First-principles data

crystal, symmetry, case, method, remark, result
amorphous gallium-zinc oxide (1:5 Ga:Zn), -, "Zn atom (bonded to 4 O; 3.24 Å from the defect) at interstitial H (charge +1; as a hydroxyl; nearest metals Zn at 2.4 Å, Zn at 2.6 Å, Zn at 3.1 Å, Ga at 3.1 Å and Zn at 3.1 Å)", LAK on r2SCAN geometries, such values missed their lab check; a learned potential made the glass, ⁶⁷Zn C_Q 9.2 MHz
4H-carborundum, P6_3mc, "(Sc_Si + P_C) complex, 4H polytype, charge +1, spin 1/2, on the quasi-cubic site of C and the quasi-cubic site of Si, about Cs symmetry, nucleus: Si with 4 C at 1.86 to 1.88 Å, 1.86 Å from the atom with the most spin, mean of 2 alike", HSE06, the isotropic part lacks core polarization, ²⁹Si HFC A_xx (principal value of smallest magnitude) 28.9 MHz; median-magnitude eigenvalue of A(²⁹Si) 29.2 MHz; ²⁹Si HF tensor principal value A_ii (largest in magnitude) 30.5 MHz
amorphous Al2O3 with 7.2 OH per nm², -, "band of the symmetric Al-O stretch of OH bonded to two Al (one mode per cell), 1.1 nm² cell", PBEsol, "one small patch, and a learned potential made the glass", average length of the bonds undergoing the stretching vibration 1.846 Å
densified amorphous SiO2 network, -, "reaction Si-O + HCl → Si-Cl + H-O of one molecule with one Si-O bond, at one 1.62 Å bond picked as typical, with the attacked Si bonded to 4 O, and the leaving O to 2 Si at an angle of 139° to the bond, in the product", r2SCAN+rVV10, the glass is a bond-switching model; the attacked bond doesn't fully break, internuclear distance r between the attacked silicon and the leaving oxygen 1.80 Å; distance between the attacked Si and the Cl of the molecule 2.19 Å; distance between the attacking molecule's chlorine and the transferring hydrogen 2.58 Å; O(leaving)–H(transferred) distance 1.01 Å
pristine β-Si3N4(0001), -, "band of the C-C stretch of CH3 bonded to C (mixed with the rock of CH3 bonded to C; the highest in wavenumber of 3 such; 4 modes per cell) at the reacting site after the step Hf(NEtMe)4 → Hf(NEtMe)3* + NEtMe*, 1.5 nm² cell", r2SCAN+rVV10, the product may have lower forms, average length of the bonds undergoing the stretching vibration 1.526 Å; bond-projected interatomic force constant in Cartesian coordinates 17.6 eV/Å²; contribution of the assigned motion to the band 28 %
m-zirconium oxide, -, "(Ta_Zr + Al_Zr) complex, charge +1, spin 1/2, about C1 symmetry, nucleus: Zr with 7 O at 2.04 to 2.36 Å, 2.36 Å from the atom with the most spin", DD-PBE0 on HSE06 geometries, "a lower, rearranged state exists; the isotropic part is numerically unsure by about 3 MHz; the isotropic part lacks core polarization", isotropic hyperfine parameter a for zirconium-91 7.99 MHz
wurtzite aluminium nitride, -, "Pt_Al center, net spin 1 μB at charge +2 and 2 μB at charge +1", DD-r2SCAN, such values missed their lab check, vertical emission energy for recombination of a conduction band electron with the defect in charge state +2 4.92 eV; vertical optical transition energy for electron ionization at q = +1 6.26 eV; vertical photoluminescence energy for hole capture at charge +1 0.39 eV; vertical absorption energy for exciting a valence band electron to the defect at charge +2 1.73 eV
Si(111) whose top-layer Si atoms each carry one Cl, -, "etch step H(g) → H (on the site's own Si), with the surface's Si-Si (the named bond) parted (the first reaction of H• near the Si-Si back bond of (*Si)2SiCl2; once the site has reacted with 1 Cl2), 1.15 nm² cell", transition-state theory on r2SCAN+rVV10, this method missed its lab check on barriers; an adsorbed atom starts beneath the surface; another bond may react more easily; includes the strain of a crowded layer; semilocal DFT tends to lower or remove radicals' barriers, "log10 of the rate per vacant site in s⁻¹ for barrier crossing from the gas phase, 1 Torr and 25 °C 3.7; log10 of the rate per vacant site in s⁻¹ for barrier crossing from the gas phase, 1 Torr and 250 °C 4.4; log10 of the rate per vacant site in s⁻¹ for barrier crossing from the gas phase, 1 Torr and 600 °C 4.8"
the gas-phase protolysis Pt(MeCp)(CH3)F2 + HF → Pt(MeCp)F3 + CH4, -, -, PBE0-D3(BJ)//ωB97X-D3(BJ), the same calculation in ωB97M-V missed its lab check on activation energies, "Δ‡H at 298 K (singlet PES, referenced to separated reactants) 148.4 kJ/mol"
HfZrO4 (hafnium zirconate), Pc, "(H_i + Sr_Hf) complex, polar orthorhombic phase, Hf and Zr in alternate (001) planes, charge 0, spin 1/2, about C1 symmetry, nucleus: O with 1 O at 2.08 Å, 1 Hf at 2.09 Å, 1 Zr at 2.10 Å and 1 Sr at 2.32 Å, with the most spin", PBEsol on HSE06 geometries, this charge is never the stable one, ¹⁷O isotropic hyperfine coupling constant -37.1 MHz; A_dip(¹⁷O) (A∥ = A_iso + 2A_dip) -78.7 MHz; oxygen-17 quadrupole coupling constant (QCC) -7.56 MHz; atomic spin population (Voronoi partitioning) 0.500 electrons
C on Si's site near the interface of nitrided SiO2 on the polar faces of 4H-SiC, -, "1.9 Å into the amorphous SiO2 from interface 2, the C face, (000-1), of 4H-SiC against nitrided SiO2, at a site bonded to 4 O", HISS, one site in one model; the same calculation in HSE06 missed its lab check, "E_t − E_v (+2/+1), 4H-SiC 0.35 eV; E_t − E_v (+1/0), 4H-SiC 1.01 eV"
germanium dangling bond back-bonded to three oxygen atoms near the interface of GeO2 with Ge(001), -, "3.7 Å into the amorphous GeO2 from interface 2, total charge 0, reaction: Ge-H + NH3 → Ge-NH2 + H2", r2SCAN + harmonic transition-state theory, "one path at one site in one model; the bonds that change differ from those named; more than one step, with one saddle converged; the products have a lower arrangement; only H's modes are counted, with one too many at the saddle; no tunnelling; not checked against measurements", reverse H/D kinetic isotope effect at 125 °C 0.8; reverse H/D kinetic isotope effect at 400 °C 1.1